Calculated properties

compound & system & method & effective coordination number of O & mean bond length of O [Å] \\
\hline
tetragonal (P42/nmc) HfO2 with Mg on 3.12% of the cation sites and Ta on 6.25% of the cation sites & stress-free, one quasi-random Hf29Ta2MgO64 cell & r²SCAN+rVV10 & 3.2 & 2.119 \\